DFT results

cubic VNi in Pm3̄m, no. 221 was studied in PET-OMat-S (machine-learned potential), where its formation energy equals 0.01 eV/atom.